Simulation summary

Hg₂Ta₂O₇ pyrochlore, neutral missing oxygen atom
functional: r2SCAN meta-GGA
net moment change per monovacancy (ΔM_vac): 0.00 μ_B

orthorhombic Lu₂Zn₆Th₂O₆S₇ in Amm2, neutral missing oxygen atom
functional: r2SCAN meta-GGA
net moment change per monovacancy (ΔM_vac): 0.00 μ_B

hexagonal LaB₇C₃N₄ in P6₃/m, neutral missing nitrogen atom
functional: r2SCAN meta-GGA
net moment change per monovacancy (ΔM_vac): 1 μ_B

monoclinic W₃Ni₄Pd₄ in C2/m, neutral missing nickel atom
functional: r2SCAN meta-GGA
net moment change per monovacancy (ΔM_vac): 0.00 μ_B

cubic Sc₄CuAu₃ in Im-3m, neutral missing copper atom
functional: r2SCAN meta-GGA
net moment change per monovacancy (ΔM_vac): 0.00 μ_B

rhombohedral Sc₂InS in R-3m, neutral missing indium atom
functional: r2SCAN meta-GGA
net moment change per monovacancy (ΔM_vac): 0.96 μ_B

tetragonal CoGeTeO₆ in P4₂nm, neutral missing oxygen atom
functional: r2SCAN meta-GGA
net moment change per monovacancy (ΔM_vac): 0.01 μ_B

rhombohedral In₂Ti₄N₅ in R-3m, neutral missing indium atom
functional: r2SCAN meta-GGA
net moment change per monovacancy (ΔM_vac): 0.00 μ_B

YHf2N3 in P-3m1, neutral N vacancy
functional: r2SCAN meta-GGA
net moment change per monovacancy (ΔM_vac): 0.00 μ_B

Ba2TiO4 in P21/c, neutral O vacancy
functional: r2SCAN+U
net moment change per monovacancy (ΔM_vac): 0.00 μ_B

rhombohedral Ca₃Cd₂As₂Se₂ in R-3m, neutral missing selenium atom
functional: r2SCAN meta-GGA
net moment change per monovacancy (ΔM_vac): 0.00 μ_B

2H-MoTe2 in P63/mmc, neutral Te vacancy
functional: r2SCAN+rVV10
net moment change per monovacancy (ΔM_vac): 0.00 μ_B

Ba4Sb2Te in I-42d, neutral Te vacancy
functional: r2SCAN+rVV10
net moment change per monovacancy (ΔM_vac): 0.00 μ_B

cubic Sr₃BSbN₂ in Pm-3m, neutral missing nitrogen atom
functional: r2SCAN+rVV10
remark: unsure
net moment change per monovacancy (ΔM_vac): 0.00 μ_B

cubic YRh₂In in Fm-3m, neutral missing yttrium atom
functional: r2SCAN meta-GGA
net moment change per monovacancy (ΔM_vac): 0.00 μ_B

tetragonal ordered AlSb₀.₅As₀.₅ in P-4m2, neutral missing aluminum atom
functional: r2SCAN+rVV10
net moment change per monovacancy (ΔM_vac): 0.00 μ_B

monoclinic Mg₂RuSi₂ in C2/m, neutral missing magnesium atom
functional: r2SCAN meta-GGA
net moment change per monovacancy (ΔM_vac): 0.00 μ_B

monoclinic Ba₅In₃HfTa₃O₁₈ in C2/m, neutral missing indium atom
functional: r2SCAN meta-GGA
net moment change per monovacancy (ΔM_vac): 1 μ_B

tetragonal InZr₂N₂ in P4/nmm, neutral missing indium atom
functional: r2SCAN meta-GGA
net moment change per monovacancy (ΔM_vac): 0.00 μ_B

cubic CaZn₃Al₂Ta₂O₁₂ in Pn-3, neutral missing oxygen atom
functional: r2SCAN meta-GGA
net moment change per monovacancy (ΔM_vac): 0.00 μ_B

antiperovskite Mg₃SbN, neutral missing nitrogen atom
functional: r2SCAN meta-GGA
net moment change per monovacancy (ΔM_vac): 0.00 μ_B

orthorhombic Zr₂O(AsO₄)₂ in Cmce, neutral missing oxygen atom
functional: r2SCAN meta-GGA
net moment change per monovacancy (ΔM_vac): 0.00 μ_B

trigonal diindium selenide in P-3m1, neutral missing selenium atom
functional: r2SCAN+rVV10
net moment change per monovacancy (ΔM_vac): 0.00 μ_B

trigonal Bi₃Te₂S in P-3m1, neutral missing tellurium atom
functional: r2SCAN+rVV10
net moment change per monovacancy (ΔM_vac): 0.00 μ_B

monoclinic RbSbS₃ in P2₁, neutral missing antimony atom
functional: r2SCAN+rVV10
net moment change per monovacancy (ΔM_vac): 1 μ_B

orthorhombic NbRuAs in Pnma, neutral missing niobium atom
functional: r2SCAN meta-GGA
net moment change per monovacancy (ΔM_vac): 0.00 μ_B

tetragonal V₃As₂O₉ in P4bm, neutral missing arsenic atom
functional: r2SCAN+U
net moment change per monovacancy (ΔM_vac): 1 μ_B

cubic Ag₂Ru₂O₇ in Fd-3m, neutral missing oxygen atom
functional: r2SCAN meta-GGA
net moment change per monovacancy (ΔM_vac): 0.64 μ_B

trigonal PbAs₂O₆ in P-31m, neutral missing oxygen atom
functional: HSE06 hybrid DFT
net moment change per monovacancy (ΔM_vac): 0.00 μ_B

orthorhombic Sr₂PaN₃ in Fddd, neutral missing nitrogen atom
functional: r2SCAN+rVV10
net moment change per monovacancy (ΔM_vac): 0.00 μ_B

ScAl(BO3)2 in R-3, neutral O vacancy
functional: r2SCAN meta-GGA
net moment change per monovacancy (ΔM_vac): 0.00 μ_B

hexagonal Nb₃AlC₂ in P6₃/mmc, neutral missing carbon atom
functional: r2SCAN meta-GGA
net moment change per monovacancy (ΔM_vac): 0.00 μ_B